Simulation summary

* monoclinic HfO2, O monovacancy next to a C substitutional on O, on O bonded to 4 Hf at 2.20 Å on average and O bonded to 3 Hf at 2.08 Å on average, magnetization 1 μB per cell at charge +1 and 0 μB per cell at charge 0: DD-r²SCAN (remark: one charge is never the lowest (negative U)) transition level above valence band (+1/0) 2.84 eV, transition level below conduction band (+1/0) 3.74 eV
* ZnO, H in an interstitial position next to a N substitutional on O, net spin moment: 1 μB for charge +1, 0 μB for charge 0, metastable defect configuration for charge 0: DD-r²SCAN transition level above valence band (+1/0) 0.98 eV, transition level below conduction band (+1/0) 2.37 eV
* α-Al2O3, Ga substitutional on Al next to a C substitutional on O, lowest formation energy configuration for each q: HSE06 hybrid DFT (remark: not checked against measurements) transition level above valence band (0/-1) 3.46 eV, pressure coefficient of the transition level's height above the valence band (0/-1) 9 meV/GPa, pressure coefficient of the transition level's depth below the conduction band (0/-1) 42 meV/GPa
* HfZrO4 [Pc], Ta substitutional on Hf next to a La substitutional on Zr, alloy with ordered site occupancies, energetically preferred defect structure taken separately for each charge: HSE06 hybrid DFT (remark: not checked against measurements) transition level above valence band (0/-1) 4.81 eV, pressure coefficient of the transition level's height above the valence band (0/-1) 11 meV/GPa, pressure coefficient of the transition level's depth below the conduction band (0/-1) 0 meV/GPa
* cassiterite (SnO2), Zn substitutional on Sn next to an Al substitutional on Sn, lowest formation energy configuration for each q: HSE06 hybrid DFT (remark: the pair may not be bound; not checked against measurements) transition level above valence band (-2/-3) 2.15 eV, pressure coefficient of the transition level's height above the valence band (-2/-3) 7 meV/GPa, pressure coefficient of the transition level's depth below the conduction band (-2/-3) 48 meV/GPa
* α-CaF2, Co in an interstitial position: r²SCAN with HSE06 band edges (remark: a lower state may be missing; less sure for a partly filled d or f shell; an unsure finite-size correction; the carriers may be the host's own; a charge may not be stable; the host's gap may be too narrow) transition level above valence band (+3/+2) 0.60 eV, transition level below conduction band (+3/+2) 8.85 eV
* Ni on Mo's site beside an adatom of H in free-standing monolayer 2H-MoS2: r²SCAN+rVV10 (remark: such values missed their lab check) transition level above valence band (-1/-2) 2.38 eV, transition level below conduction band (-1/-2) -0.61 eV, transition level relative to the vacuum level (-1/-2) -3.78 eV
* tetragonal HfSiO4 [I4_1/amd], Ir substitutional on Si: DD-RSH-CAM (remark: spin-orbit coupling matters here, and is left out; less sure for a partly filled d or f shell) transition level above valence band (-1/-2) 6.08 eV, transition level below conduction band (-1/-2) 2.82 eV, transition level above valence band (-2/-4) 6.72 eV, transition level below conduction band (-2/-4) 2.18 eV
* low quartz (SiO2), O monovacancy next to a Ge substitutional on Si, net magnetization 1 μB (q = -1), 0 μB (q = -2): HSE06 hybrid DFT (remark: the same atoms are lower as another defect) transition level above valence band (-1/-2) 7.29 eV, transition level below conduction band (-1/-2) 0.53 eV
* zinc-blende ZnS [F-43m], Mo substitutional on Zn: HSE06 hybrid DFT (remark: less sure for a partly filled d or f shell; the host's gap may be too narrow) transition level above valence band (+2/+1) 1.12 eV, transition level below conduction band (+2/+1) 2.25 eV, transition level above valence band (+1/0) 1.97 eV, transition level below conduction band (+1/0) 1.41 eV, transition level above valence band (0/-1) 3.03 eV, transition level below conduction band (0/-1) 0.34 eV
* 4H-SiC, Mg substitutional on Si next to a Mg substitutional on Si, lowest formation energy configuration for each q: DD-r²SCAN (remark: the spin is unsure; not checked against measurements) transition level above valence band (0/-1) 0.82 eV, pressure coefficient of the transition level's height above the valence band (0/-1) 1 meV/GPa, pressure coefficient of the transition level's depth below the conduction band (0/-1) 2 meV/GPa
* tetragonal SrTiO3 [I4/mcm], Cr substitutional on Ti, net magnetization 1 μB (q = +1), 2 μB (q = 0): DD-r²SCAN (remark: depends on the cell's size; may include a distortion of the host itself) transition level above valence band (+1/0) 0.98 eV, transition level below conduction band (+1/0) 2.77 eV
* AlN, N monovacancy next to a S substitutional on N, lowest formation energy configuration for each q: DD-r²SCAN (remark: not checked against measurements) transition level above valence band (0/-1) 5.43 eV, pressure coefficient of the transition level's height above the valence band (0/-1) 7 meV/GPa, pressure coefficient of the transition level's depth below the conduction band (0/-1) 37 meV/GPa
* manganese substituting for molybdenum next to one hydrogen adatom in free-standing monolayer 2H-MoSe2: r²SCAN+rVV10 (remark: the same atoms are lower as another defect; such values missed their lab check) transition level above valence band (+1/0) 0.33 eV, transition level below conduction band (+1/0) 1.24 eV, transition level relative to the vacuum level (+1/0) -5.25 eV, transition level above valence band (0/-1) 1.12 eV, transition level below conduction band (0/-1) 0.45 eV, transition level relative to the vacuum level (0/-1) -4.46 eV
* zinc-blende GaSb [F-43m], Au on Ga's site: r²SCAN+rVV10 with HSE06 band edges (remark: an unsure finite-size correction; spin-orbit coupling matters here, and is left out; less sure for a partly filled d or f shell; a charge may not be stable) transition level above valence band (0/-1) 0.20 eV, transition level below conduction band (0/-1) 0.68 eV, transition level above valence band (-1/-2) 0.42 eV, transition level below conduction band (-1/-2) 0.45 eV
* CuAu-I ordered InGaAs2, Pt substitutional on Ga, alloy with ordered site occupancies, energetically preferred defect structure taken separately for each charge: r2SCAN meta-GGA (remark: the spin is unsure; not checked against measurements) transition level above valence band (+1/0) 0.05 eV, pressure coefficient of the transition level's height above the valence band (+1/0) -7 meV/GPa, pressure coefficient of the transition level's depth below the conduction band (+1/0) 103 meV/GPa
* β-Si3N4, Ge substitutional on Si next to a Ge substitutional on Si, net spin moment: 1 μB for charge -1, 0 μB for charge -2, metastable defect configuration for charge -2: HISS (remark: one charge is never the lowest (negative U); this method missed its lab check) transition level above valence band (-1/-2) 5.84 eV, transition level below conduction band (-1/-2) 0.78 eV
* hexagonal La2O3 [P-3m1], C on O's site, net spin 1 μB at charge -1 and 0 μB at charge -2: DD-r²SCAN transition level above valence band (-1/-2) 4.23 eV, transition level below conduction band (-1/-2) 1.80 eV
* α-quartz GeO2 [P3121], Zr on Ge's site: HSE06 hybrid DFT (remark: less sure for a partly filled d or f shell; the carriers may be the host's own; a charge may not be stable; the host's gap may be too narrow) transition level above valence band (+2/0) 0.65 eV
* rutile TiO2 [P42/mnm], Sc on Ti's site: r²SCAN with HSE06 band edges (remark: less sure for a partly filled d or f shell; the host's gap is unsure; set by a bond between the host's own atoms, which hardly bind the guest; this method missed its lab check) transition level above valence band (+1/-1) 0.14 eV
* cubic Ga3AlP4 [P-43m], Sn substitutional on Al, ordered alloy: HSE06 + a hydrogenic model with r²SCAN's band mass (remark: this method missed its lab check) transition level above valence band (+1/0) 2.25 eV, transition level below conduction band (+1/0) 0.04 eV
* 2H-MoTe2, Co in an interstitial position: r²SCAN+rVV10 with HSE06 band edges (remark: a lower state may be missing; less sure for a partly filled d or f shell) transition level above valence band (+1/0) 0.39 eV, transition level below conduction band (+1/0) 0.80 eV, transition level above valence band (0/-1) 0.81 eV, transition level below conduction band (0/-1) 0.38 eV
* MgO, O monovacancy next to a Sc substitutional on Mg, lowest formation energy configuration for each q: HSE06 hybrid DFT (remark: the pair may not be bound; not checked against measurements) transition level above valence band (+2/+1) 3.17 eV, pressure coefficient of the transition level's height above the valence band (+2/+1) -14 meV/GPa, pressure coefficient of the transition level's depth below the conduction band (+2/+1) 78 meV/GPa
* interstitial Nb solute atom in hydrogenated amorphous silicon carbonitride SiCN:H (39% H), ground-state site in each structural model, averaged over models: DD-PBE0 on r²SCAN geometries (remark: not checked against measurements; the glass is a bond-switching model) transition level above valence band (+3/+2) 0.60 eV, transition level above valence band (+2/+1) 1.78 eV, transition level above valence band (+1/0) 2.62 eV